CaCdZnSi2 in I-4m2, #119
functional: DFT-HSE06
cell volume per atom: 20.1 Å3/atom

Sc4SnSe3 in Cmmm, #65, -2.25% biaxial strain in the (010) plane
functional: r²SCAN+SOC
density of states within about 0.2 eV of the Fermi energy: 0.432 states/eV per atom

3R-copper aluminum oxide, +1% uniaxial strain along [0001]
functional: DFT-r2SCAN
calculated energy gap: 2.14 eV

BaRhO3 in P63/mmc
functional: DFT-r2SCAN
remark: doubtful: two programs disagree under PBEsol
k (193 nm): 1.141

Cs2FeF6 in P-3m1, #164, spins alternating (10-11) planes
functional: DFT-PBEsol
net spin moment: 0.00 Bohr magnetons per atom

Pb2Hg2SeTe3 in P-4m2, #115
functional: LAK
directionally averaged hole effective mass (harmonic mean): 0.481 m0

Ba4HfSn2RuO12 in R-3m, #166
functional: BEEF-vdW
calculated energy gap: 0.45 eV

As4SeO7 in P-1
functional: MACE-MPA-0+D3(BJ) (machine-learned potential)
bulk modulus K: 23 GPa

rhombohedral cadmium metastannate, -1.2% uniaxial strain along [1-100]
functional: r²SCAN+D3(BJ)-ATM
energy difference ΔE with respect to the unstrained lattice: 1.049 meV per atom
applied uniaxial stress (σ > 0 for tension): -2.151 GPa

C22H12Se2 in P1, #1
functional: rVV10
calculated direct gap E_g,dir: 1.163 eV

SnS2 in R-3m, -2.4% uniaxial strain along [1-100]
functional: B1WC
calculated direct gap E_g,dir: 2.285 eV
measured: unstrained SnS2 (CdI2 type (C6), P-3m1): smallest direct gap 2.88 eV (direct transition, optical absorption)

orthorhombic MnAl6
functional: TM
density of states within about 0.4 eV of the Fermi energy: 0.346 states/eV per atom